Task: estimate the hybrid DFT (HSE06) result for interstitial W in HfSiO4 (space group I41/amd).
Answer: distance between W and its nearest neighbor O in the -1 charge state 2.14 Å, distance between W and its nearest neighbor O in the -2 charge state 2.16 Å and distance between W and its nearest neighbor O in the -4 charge state 2.17 Å

Q: What does hybrid DFT (HSE06) give for W on Zr's site in HfZrO4 (space group Cmmm)?
A: The distance between W and its nearest neighbor O in the +2 charge state is 1.91 Å, the W displacement from the ideal lattice site, charge state +2 is 0.01 Å, the distance between W and its nearest neighbor O in the +1 charge state is 1.93 Å, the W displacement from the ideal lattice site, charge state +1 is 0.00 Å, the distance between W and its nearest neighbor O in the 0 charge state is 2.03 Å and the W displacement from the ideal lattice site, charge state 0 is 0.00 Å.

Q: What does DD-RSH-CAM give for a W interstitial defect in macedonite (PTO) (remark: this charge state isn't settled)?
A: The distance between W and its nearest neighbor O in the 0 charge state is 2.05 Å.

Q: What does DFT (r2SCAN) give for a W interstitial defect in alpha-tellurium dioxide (remark: this charge state isn't settled)?
A: The distance between W and its nearest neighbor O in the +5 charge state is 1.78 Å, the distance between W and its nearest neighbor O in the +4 charge state is 1.77 Å, the distance between W and its nearest neighbor O in the +3 charge state is 1.80 Å and the distance between W and its nearest neighbor O in the 0 charge state is 1.82 Å.

Task: estimate the DD-RSH-CAM result for a W interstitial defect in ferroelectric lithium niobate (remark: the guest may have taken a host atom's site).
Answer: distance between W and its nearest neighbor O in the +6 charge state 1.81 Å, distance between W and its nearest neighbor O in the +5 charge state 1.82 Å and distance between W and its nearest neighbor O in the +3 charge state 2.09 Å

Q: What does DFT (r2SCAN) give for a W-for-Zr substitution in monoclinic zirconium dioxide (space group P21/c, monoclinic)?
A: The distance between W and its nearest neighbor O in the -1 charge state is 2.04 Å, the W displacement from the ideal lattice site, charge state -1 is 0.10 Å, the distance between W and its nearest neighbor O in the -2 charge state is 2.08 Å and the W displacement from the ideal lattice site, charge state -2 is 0.16 Å.

Q: What does hybrid DFT (HSE06) give for a W interstitial defect in cubic dysprosia?
A: The distance between W and its nearest neighbor O in the +6 charge state is 1.91 Å, the distance between W and its nearest neighbor O in the +5 charge state is 1.90 Å, the distance between W and its nearest neighbor O in the +4 charge state is 2.01 Å, the distance between W and its nearest neighbor O in the +3 charge state is 2.12 Å, the distance between W and its nearest neighbor O in the +2 charge state is 2.16 Å and the distance between W and its nearest neighbor O in the +1 charge state is 2.23 Å.

Q: What does DD-RSH-CAM give for a W-for-Ga substitution in α-gallium(III) oxide?
A: The distance between W and its nearest neighbor O in the +3 charge state is 1.82 Å, the W displacement from the ideal lattice site, charge state +3 is 0.06 Å, the distance between W and its nearest neighbor O in the +2 charge state is 1.82 Å, the W displacement from the ideal lattice site, charge state +2 is 0.07 Å, the distance between W and its nearest neighbor O in the +1 charge state is 1.97 Å and the W displacement from the ideal lattice site, charge state +1 is 0.06 Å.

Q: What does DFT (r2SCAN) give for a W interstitial defect in rutile germania (remark: this charge state isn't settled)?
A: The distance between W and its nearest neighbor O in the +3 charge state is 1.89 Å and the distance between W and its nearest neighbor O in the +2 charge state is 1.94 Å.